DFT results

[DFT (r2SCAN)] Ca3Mg2Zn7 (space group R-3m): plasma frequency = 5.30 eV, rms Fermi velocity = 7.09 ×10⁵ m/s, resistivity times mean free path = 13.1 ×10⁻¹⁶ Ω m², lowest plasma frequency = 5.14 eV, highest plasma frequency = 5.38 eV, resistivity times mean free path along best axis = 13.1 ×10⁻¹⁶ Ω m²